r²SCAN predicts that neodymium copper zinc germanide (Nd2Cu3Zn3Ge3) in P-62m has a bulk modulus of 92 GPa.
r2SCAN+rVV10 gives the (001) facet of barium copper oxide (BaCu2O4) in I41/a a surface energy of 0.8 J/m2.
Boltzmann equation in PET-MAD, on a structure that the potential relaxed and DFT didn't predicts that AsCdCs2CuK2Sn in Pmma (temperature: 300) has a share of the lattice thermal conductivity that is tunnelling between modes at 300 K by the Boltzmann equation in a learned potential of 25.23 %, a share of the heat-carrying phonons' scattering that is by four-phonon collisions at 300 K by the Boltzmann equation in a learned potential of 14.3 %, a free path beyond which half of the heat is carried at 300 K by the Boltzmann equation in a learned potential of 5.3 nm, a lattice thermal conductivity along a at 300 K by the Boltzmann equation in a learned potential of 0.62 W/(m K), a lattice thermal conductivity along b at 300 K by the Boltzmann equation in a learned potential of 0.49 W/(m K) and a lattice thermal conductivity along c at 300 K by the Boltzmann equation in a learned potential of 0.39 W/(m K).
PBEsol gives BrLa2NaSSi2 in R3m a calculated band gap of 0.0 eV.